First-principles data

- AlPN2, 2D sheet, ε_biax = +1.6% in plane: PBE+D4 average electron effective mass 0.30 m_e